Computed values

m-hafnium(IV) oxide, Se_O, O sublattice position coordinated by 3 Hf atoms, mean separation 2.08 Å, total spin magnetization 0 μB (charge state +4), 1 μB (charge state +3), metastable state of the +4 defect
functional: HSE06 hybrid DFT
remark: it has rearranged away from the named sites; one charge is never the lowest (negative U); such barriers missed their lab check, and real ones can be far lower
classical capture barrier from the configuration-coordinate curves (electron capture at charge +4): 1.79 eV
Marcus capture barrier (electron capture at charge +4): 0.56 eV